Computed values

crystal  symmetry  theory  remark  mean electronic relative permittivity  mean lattice thermal conductivity at 300 K [W/(m K)]  mean lattice thermal conductivity at 300 K with a single isotope of each element [W/(m K)]  long-wavelength refractive index (mean over directions)
cubic GaSr2PO6  Fm-3m  PBEsol  doubtful  4.366  7.486  7.515  2.089